HSE06 run on zinc-blende InAs [F-43m], Si on As's site, charge -1 finished: distance from Si to In (the 4 nearest In) = 2.56 Å, stretching force constant between Si and In (the 4 nearest In) = 6.9 eV/Å²